DFT results

DFT (r2SCAN) predicts that SrNiS2 (P4/nmm, no. 129) has an electrons per atom (filled shells, Ni 3d) of 8.6, a band centre from the Fermi level (filled shells, Ni 3d) of -2.39 eV, an electrons per atom (filled shells, S 3p) of 5.0 and a band centre from the Fermi level (filled shells, S 3p) of -3.44 eV. r²SCAN+rVV10 predicts that SbO2H5F6 (P-1, no. 2) has an electrons per atom (filled shells, H 1s) of 0.4, a band centre from the valence band top (filled shells, H 1s) of -6.09 eV, an electrons per atom (filled shells, F 2p) of 5.6 and a band centre from the valence band top (filled shells, F 2p) of -2.05 eV.